Computed values

According to DFT (r2SCAN), a (011)-oriented surface of orthorhombic ordered NiGe0.5Si0.5 (space group Pmc2_1, No. 26) (top layer a half layer of Ge, then Si) has a work function Φ of 4.77 eV.